Simulation summary

We ran DFT (PBEsol) on ZrTe (F-43m, No. 216) and found that its density of states within about 0.2 eV of the Fermi level is 1.586 states/eV per atom, its mean Fermi velocity is 2.448 10⁵ m/s and its energy relative to the Pnma structure is 921.6 meV/atom.
When WMoS4 (Pmma) (at 3 GPa) is calculated with PBE+D3(BJ), the longest distance from S to its first shell of neighbours is 2.397 Å and the change in volume is -4.635 %.
When Pb3ZrSn2O9 (Amm2) is calculated with SevenNet-l3i5 (machine-learned potential) (remark: without LO-TO splitting), the top optical phonon is 712 cm⁻¹.
When Pb3SSeTe (P3m1) is calculated with LDA+SOC (remark: doubtful: it includes the strain energy of another functional's geometry), the energy of formation is -0.44 eV per atom.
When ScTi3C4 (Cmmm, No. 65) ((010) in-plane biaxial strain of -1.5%) is calculated with DFT (PBEsol), the density of states within about 0.2 eV of the Fermi level is 0.260 states/eV per atom, the energy relative to the unstrained cell is 8.889 meV/atom and the mean in-plane stress, positive in tension is -9.093 GPa.
When ordered Rb0.5K0.5NbO3 (P4/mmm, No. 123) is calculated with DFT (PBEsol), the energy of formation is -2.56 eV per atom.
When LiZnP (F-43m, No. 216) is calculated with DFT (PBE), the lattice constant a is 5.749 Å, the density is 3.610 g/cm³ and the mean distance to the nearest neighbour is 2.490 Å. Experimentally, it has a = 5.78 Å (antifluorite type).
When BaPbTi2O6 (P4/mmm, No. 123) is calculated with DFT (PBEsol), the lattice constant a is 3.949 Å, the lattice constant c is 7.886 Å, the density is 7.243 g/cm³ and the mean distance to the nearest neighbour is 2.130 Å.
When ordered In0.5GaAl0.5O3 (R3, No. 146) is calculated with DFT (PBEsol), the lattice constant a is 5.069 Å, the lattice constant c is 13.59 Å, the density is 6.215 g/cm³ and the mean distance to the nearest neighbour is 1.932 Å.
When TlSe-type In0.5Ga0.5Se (I4/mcm, No. 140) ((110) in-plane biaxial strain of +1.5%) is calculated with DFT (PBEsol), the computed band gap is 0.00 eV.
When MgCdTe2 (P3m1) is calculated with PET-MAD-S 1.6 (machine-learned potential), the volume is 34.5 Å³ per atom.
When ordered Mg0.4Cd0.2Hg0.4Se (I-4m2, No. 119) is calculated with B3LYP, the computed smallest direct gap is 1.709 eV.
We ran PBE+D3(BJ) on AlBP2 (P-3m1) and found that its energy of formation is 0.06 eV per atom.
When Zr3CN2 (P-3m1, No. 164) ((0001) in-plane biaxial strain of -2%) is calculated with DFT (PBEsol), the strain normal to the (0001) plane is 1.486 %.
We ran PW91 on TaV2 Laves phase (Fd-3m, No. 227) ((001) in-plane biaxial strain of +3.6%) and found that its density of states within about 0.2 eV of the Fermi level is 1.209 states/eV per atom, its energy relative to the unstrained cell is 25.31 meV/atom and its mean in-plane stress, positive in tension is 7.653 GPa.
We ran PET-MAD-S 1.6 (machine-learned potential) on W2Mo (P-3m1, No. 164) (+1.5% equibiaxial strain in (0001), other strain components zero) and found that its lowest optical phonon at the zone centre (negative if imaginary) is 153.1 cm⁻¹.
We ran DFT (PBEsol) on Ba2TiSnO6 (Amm2, No. 38) and found that its mean electron mass is 0.41 electron masses.
When monoclinic HfO2 is calculated with DFT (PBEsol), the shortest distance from Hf to another atom is 2.029 Å.
When HfGeSi4P8 (I-4) is calculated with MACE-MPA-0 (machine-learned potential) (remark: without LO-TO splitting), the top optical phonon is 438 cm⁻¹.
We ran r2SCAN meta-GGA on CaCu2VF8 (I-4) and found that its net moment is 0.08 μB per atom.
We ran WC on ordered Ta0.5Nb0.5WSe4 (P-6m2, No. 187) and found that its density of states within about 0.4 eV of the Fermi level is 0.380 states/eV per atom.
We ran PBE+D3(BJ) on ordered W0.5Mo0.5S0.5Se1.5 (P3m1, No. 156) (uniaxial strain ε = +1% along [11-20]) and found that its volume is 19.3 Å³ per atom.
When CsPbBr3 (Amm2) is calculated with DFT (PBEsol), the density is 4.905 g/cm³, the mean distance to the nearest neighbour is 3.107 Å, the lattice constant a is 5.976 Å, the lattice constant b is 11.46 Å, the lattice constant c is 11.46 Å and the shortest distance from Pb to another atom is 2.963 Å. In experiments on CsPbBr3 (orthorhombic, Pnma), the density is 4.87 g/cm³ (300 K).
When AuNiPdSn (P3m1) is calculated with PET-OMat-S (machine-learned potential), the volume is 18.6 Å³ per atom.